DFT results

Crystal  Space group  System  Method  Remark  Result
PtHfS3Te  P3m1  +4.5% uniaxial strain along [0001]  HSE06+BSE  -  median optical transition energy 2.786 eV
YSeCl  Pmmn  -  r2SCAN+D3(BJ)  -  median optical transition energy 6.633 eV
TaBiBa2O6  R-3  -  r2SCAN meta-GGA  -  median optical transition energy 7.088 eV
Ca2TlKBr6  R3  -  r2SCAN meta-GGA  -  median optical transition energy 8.236 eV
ZnCdSSe  P6_3mc  -  Hartree-Fock  -  median optical transition energy 13.47 eV
GaCaNO  Pca2_1  -  DFT (PBEsol)  -  median optical transition energy 7.150 eV
beta-SnS  -  -  rev-vdW-DF2  -  median optical transition energy 2.471 eV
MgCd2Zn2O5  C222  -  DFT (PBEsol)  -  median optical transition energy 4.341 eV; ΔE vs. I-4m2 order -2.067 meV/atom
Ga2Al2NAs3  P-4m2  +0.75% biaxial strain in the (001) plane  DFT (PBEsol)  -  median optical transition energy 4.133 eV; strain energy 0.852 meV/atom; average in-plane normal stress (+ tensile, − compressive) 0.947 GPa
YLuZn2P2O2  P2/m  -  BEEF-vdW  -  median optical transition energy 4.668 eV
PbAl2SnO6  Amm2  -  r2SCAN meta-GGA  -  median optical transition energy 7.310 eV
NbTlF8  Amm2  -  DFT (PBEsol)  -  median optical transition energy 7.311 eV
InYCl6  C2  -  r2SCAN+D3(BJ)  -  median optical transition energy 9.209 eV
LaNa3As2  P-3m1  -  evGW0@r2SCAN  doubtful: the result may have an error that comes from the set-up or the analysis  median optical transition energy 4.361 eV
CaNaSb  F-43m  -  HSE06+BSE  -  median optical transition energy 3.545 eV
HgPdCs2Br6  I4/mmm  -  LAK  -  median optical transition energy 3.656 eV